At the DFT (r2SCAN) level, ZrW2O8 (space group P213) shows a modulus of elasticity in shear of 32 GPa and a Young's modulus of 88 GPa.
At the DFT (r2SCAN) level, Zr3Ga5 intermetallic (space group Cmcm, No. 63) shows a modulus of elasticity in shear of 60 GPa and a Young's modulus of 155 GPa.
At the DFT (r2SCAN) level, MgHf3Pt2 (space group Pmc21) shows a modulus of elasticity in shear of 38 GPa and a Young's modulus of 105 GPa.
At the r2SCAN+rVV10 level, calcium hafnium selenide (CaHf4Se8) (space group R-3m, No. 166) shows a modulus of elasticity in shear of 32 GPa and a Young's modulus of 77 GPa.
According to DFT (r2SCAN), Pb2(PO4)I (space group P21/c, No. 14) has a modulus of elasticity in shear of 15 GPa and a Young's modulus of 39 GPa.
According to DFT (r2SCAN), nickel platinum silicide (Ni2PtSi4) (space group R-3m, No. 166) has a modulus of elasticity in shear of 73 GPa and a Young's modulus of 192 GPa.
According to DFT (r2SCAN), iron aluminum silicide (Fe5Al2Si) (space group I4/mmm, No. 139) has a modulus of elasticity in shear of 67 GPa and a Young's modulus of 174 GPa.
According to r2SCAN+D4, silver mercury fluoride (AgHg2F3) (space group C2/m, No. 12) has a modulus of elasticity in shear of 11 GPa and a Young's modulus of 31 GPa.
According to DFT (r2SCAN), TaCo2Al5 intermetallic (space group I4/mmm, No. 139) has a modulus of elasticity in shear of 117 GPa and a Young's modulus of 283 GPa.
At the DFT (r2SCAN) level, nickel iridium boride (NiIr3B3) (space group R-3, No. 148) shows a modulus of elasticity in shear of 78 GPa and a Young's modulus of 212 GPa.
At the r2SCAN+rVV10 level, Li6MgCl8 Suzuki phase shows a modulus of elasticity in shear of 22 GPa and a Young's modulus of 54 GPa.
At the DFT (r2SCAN) level, Zn2GaO2N (space group Cmc21) shows a modulus of elasticity in shear of 60 GPa and a Young's modulus of 161 GPa.
At the r2SCAN+rVV10 level, N2SeS2O2 (space group C2/c, No. 15) shows a modulus of elasticity in shear of 6 GPa and a Young's modulus of 16 GPa.
According to DFT (r2SCAN), Mg2RhCu3 intermetallic (space group R-3m, No. 166) has a modulus of elasticity in shear of 48 GPa and a Young's modulus of 127 GPa.
At the r2SCAN+rVV10 level, Hf3AlO (space group Cmcm) shows a modulus of elasticity in shear of 90 GPa and a Young's modulus of 228 GPa.
At the r2SCAN+rVV10 level, indium aluminum nitride (InAl2N3) (space group Cmc21, No. 36) shows a modulus of elasticity in shear of 103 GPa and a Young's modulus of 261 GPa.
At the DFT (r2SCAN) level, MnGaAl intermetallic (space group P4/nmm, No. 129) shows a modulus of elasticity in shear of 41 GPa and a Young's modulus of 107 GPa.
According to r2SCAN+rVV10, La4Mg3Sn intermetallic (space group R-3m, No. 166) has a modulus of elasticity in shear of 21 GPa and a Young's modulus of 52 GPa.
At the DFT (r2SCAN) level, BeSiAsP (space group Cc, No. 9) shows a modulus of elasticity in shear of 70 GPa and a Young's modulus of 167 GPa.
Measurements on TiN (Fm-3m) find a shear modulus of 192 GPa (cubic) and a Young's modulus of 350 GPa. At the DFT (r2SCAN) level, rock-salt TiN (space group Fm-3m, No. 225) shows a modulus of elasticity in shear of 203 GPa and a Young's modulus of 495 GPa.
At the DFT (r2SCAN) level, barium iridium oxide (Ba4Ir2O9) (space group P-3m1, No. 164) shows a modulus of elasticity in shear of 51 GPa and a Young's modulus of 129 GPa.
At the r2SCAN+rVV10 level, Tl3BS3 (space group P21/m) shows a modulus of elasticity in shear of 9 GPa and a Young's modulus of 23 GPa.
According to r2SCAN+rVV10, AlSiTe (space group R-3m, No. 166) has a modulus of elasticity in shear of 23 GPa and a Young's modulus of 55 GPa.
At the DFT (r2SCAN) level, orthorhombic LuFeO3 (space group Pnma, No. 62) shows a modulus of elasticity in shear of 89 GPa and a Young's modulus of 232 GPa.
According to DFT (r2SCAN), manganese tin selenide (MnSn4Se5) (space group I4, No. 79) has a modulus of elasticity in shear of 17 GPa and a Young's modulus of 43 GPa.
At the DFT (r2SCAN) level, Ta11Al4 (space group P2/m) shows a modulus of elasticity in shear of 93 GPa and a Young's modulus of 240 GPa.
At the DFT (r2SCAN) level, ordered CsLiPSe3 (space group P21/c, No. 14) shows a modulus of elasticity in shear of 6 GPa and a Young's modulus of 16 GPa.
At the DFT (r2SCAN) level, sodium iron germanide (NaFe6Ge6) (space group P6/mmm, No. 191) shows a modulus of elasticity in shear of 78 GPa and a Young's modulus of 189 GPa.
At the r2SCAN+U level, orthoferrite SmFeO3 shows a modulus of elasticity in shear of 88 GPa and a Young's modulus of 228 GPa.
According to DFT (r2SCAN), zirconium aluminum tin silicide (Zr30AlSn18Si5) (space group R-3m, No. 166) has a modulus of elasticity in shear of 78 GPa and a Young's modulus of 192 GPa.
At the r2SCAN+U level, orthorhombic NaMnO2 shows a modulus of elasticity in shear of 71 GPa and a Young's modulus of 173 GPa.
At the DFT (r2SCAN) level, palladium telluride (Pd2Te) (space group Pnma, No. 62) shows a modulus of elasticity in shear of 17 GPa and a Young's modulus of 49 GPa.